1. C₉H₁₀N₂S (space group #2): r2SCAN+rVV10 hole mass 2° off the c-axis 4.8 m_0, m_h at 10° to [100] 16 m_0
2. CrFe₃B₂ (chromium iron boride) (space group #42): r²SCAN absorptive part of the interband relative permittivity at 0.5 eV 47, absorptive part of the interband relative permittivity at 0.75 eV 50, absorptive part of the interband relative permittivity at 1 eV 47, absorptive part of the interband relative permittivity at 1.25 eV 36, absorptive part of the interband relative permittivity at 1.5 eV 34, absorptive part of the interband relative permittivity at 2 eV 28